θ-aluminium oxide, complex formed by a F atom occupying an O lattice site and a H interstitial, charge -1, spin 1/2, on the O site with 3 Al at a mean 1.83 Å, about C1 symmetry, nucleus: H with 2 Al at 1.65 to 1.66 Å, part of the defect, 2.86 Å from the atom with the most spin
functional: HSE06
remark: this charge is never the stable one
principal ¹H hyperfine value (smallest in size): 6.23 MHz
principal ¹H hyperfine value (middle in size): 6.75 MHz
principal ¹H hyperfine value (largest in size): 19.3 MHz